Simulation summary

Compound & Space group & Theory & Theoretical smallest direct gap [eV] \\
\hline
MgS & P4/nmm, no. 129 & M05-2X & 6.074 \\